r2SCAN+rVV10 run on Si(001)-2x1 with a chemisorbed H layer, band of the bend of SiH bonded to two Si (mixed with the bend of H bonded to two Si; the lower in wavenumber of 2 such; one mode per cell) at the reacting site after the step H* + H* → H2(g) (with both atoms from the first of two neighbouring top atoms that aren't dimerised (SiH-H and SiH-H); each site atom also has an outer H), A_cell = 2.4 nm² (remark: the product may have lower forms) finished: ω_harm = 477 1/cm, harmonic band position after H → D exchange = 339 1/cm
r2SCAN+rVV10 run on β-Si3N4(0001) with 6.0 NH2/nm² and 6.0 NH/nm², band of the N-H stretch of weakly hydrogen-bonded NH2 bonded to Hf and Si (the lower in wavenumber of 2 such; one mode per cell) at the reacting site after the step N-HfCl3* + NH3 → N-HfCl2(NH2)* + HCl (earlier: HfCl4 binds at N-H and loses Cl as HCl), A_cell = 1.5 nm² (remark: such values missed their lab check in r2SCAN+rVV10; the product may have lower forms) finished: ω_harm = 3365 1/cm, harmonic band position after H → D exchange = 2443 1/cm
rev-vdW-DF2 run on bare monoclinic HfO2(-111), band of the Si-O stretch of O bonded to two Hf and Si (mixed with the skeletal bend at Si bonded to three C and O; one mode per cell) at the reacting site after the step SiMe3(NMe2) → SiMe3* + NMe2*, 1.3 nm² cell (remark: such values missed their lab check in r2SCAN+rVV10; the product may have lower forms) finished: ω_harm = 866 1/cm
DFT-PBEsol run on α-cristobalite SiO2(101) with 4.9 single silanols per nm², band of the rock of CH3 bonded to C (mixed with the C-C stretch of CH2 bonded to C and Si; skeletal bend at Si bonded to C, two Cl and O; the lower in wavenumber of 2 such; one mode per cell) at the reacting site after the step O-H* + Si(nPr)Cl3 → O-Si(nPr)Cl2* + HCl, 1.6 nm² cell (remark: such values missed their lab check in r2SCAN+rVV10; the product may have lower forms) finished: ω_harm = 890 1/cm